DFT results

With r2SCAN+rVV10, we obtain for Mg_4/Gr (most stable isomer lying flat on the surface) a shortest Mg-Mg bond length in the cluster of 3.09 angstrom, a minimum distance to surface C atoms of 2.89 angstrom, a total Bader charge of the cluster of 1.14 e, a net Hirshfeld spin moment of the cluster of 0.8 μB and a binding energy of the cluster to the surface, relative to the free cluster in the same frozen geometry (positive if bound) of 1.00 eV.
Calculations on a 6-atom Mg cluster on bare α-Al2O3(0001) (lowest flat-lying form) with r2SCAN+rVV10 (remark: the flat form isn't level) yield a shortest Mg-Mg bond length in the cluster of 3.04 angstrom, a minimum distance to surface O atoms of 1.98 angstrom, a net Hirshfeld spin moment of the cluster of 0.0 μB and a binding energy of the cluster to the surface, relative to the free cluster in the same frozen geometry (positive if bound) of 9.95 eV.